crystal & symmetry & system & theory & remark & result & experiment \\
\hline
Mo4Te3 & R-3m & - & PBE+D3(BJ) & - & D$_{calc}$ 9.582 g/cm³; average distance from each atom to its closest neighbor 2.663 Å; a-axis lattice constant 3.241 Å; c 43.82 Å; Te-site bond distance averaged over the first neighbor shell 2.761 Å & - \\
Ti$_{2}$PbSrO$_{6}$ & P4/mmm & +1.2% biaxial strain in the (001) plane & DFT-r2SCAN & - & calculated lowest direct bandgap 2.369 eV & - \\
AlInSb$_{2}$ & P$\bar{4}$m2 & -1% uniaxial strain along [100] & PBE0 & - & calculated lowest direct bandgap 1.915 eV & - \\
TiV3O6 & R3 & +1% biaxial strain in the (0001) plane, other dimensions held & HSEsol & - & net spin moment 0.10 μB/atom & - \\
CaF2 & Pmc21 & - & DFT-PBEsol & - & static dielectric constant ε$_{0}$ 8.7 & CaF2 (phase not stated): static permittivity 6.8 (single crystal, 303 K, as-cleaved, at 100 Hz and 1 MHz) \\
Cr$_{3}$SnO$_{7}$ & P2$_{1}$/m & - & DFT-r2SCAN & - & net spin moment 0.67 μB/atom & - \\
Pb6Se5Te & P-6m2 & - & DFT-PBEsol & - & direction-averaged hole mass m$_{h}$ (harmonic mean) 0.283 m0 & - \\
ReCu2Cl6 & R-3 & - & DFT-PBEsol & not the ground state; doubtful & electron effective mass 1.24 m0 & - \\